| formula | case | functional | average length of the Ge–S bonds [Å] | shortest Ge···S contact between neighbouring molecules [Å] | closest approach of germanium atoms in different molecules [Å] | shortest Ge···H contact between neighbouring molecules [Å] |
|---|---|---|---|---|---|---|
| solid Ge2H6S (SMILES [GeH3][S][GeH3]) | molecular crystal, space group Pbcn, 8 formula units per primitive cell, hypothetical packing copied from the Si analogue | rev-vdW-DF2 | 2.261 | 3.43 | 4.12 | 3.20 |